First-principles data

When CuInSeS [Cc] is calculated with TM (remark: doubtful: it includes the strain energy of another functional's geometry), the ΔH_mix relative to CuInSe₂ (I-42d) and CuInS₂ (I-42d) is 0.806 meV per atom.